Calculated properties

At the ωB97X-D3(BJ) level, the vapor-phase ligand metathesis of SiBr4 with AlI3 giving SiBr3I and AlBrI2 shows a Si-I distance (new bond in the first product) of 2.39 Å, a Si-I Mayer bond order (new bond in the first product) of 1.25, a Hirshfeld charge on the Si in the first product of 0.23 e, a Al-Br distance (new bond in the second product) of 2.23 Å, a Al-Br Mayer bond order (new bond in the second product) of 1.26 and a Hirshfeld charge on the Al in the second product of 0.38 e. According to ωB97X-D3(BJ), the product complex of the gas-phase silylation MoI4 + Si2H6 → Mo(SiH3)I3 + SiH3I (triplet) has a Si-I distance (bond that the reaction forms) of 2.45 Å and a Si-I Mayer bond order (bond that the reaction forms) of 1.04.